Calculations on NbVO$_{5}$ (P$\bar{1}$, #2) with DFT (LDA) (remark: doubtful: it includes the strain energy of another functional's geometry) yield a formation energy per atom of -2.79 eV atom⁻¹.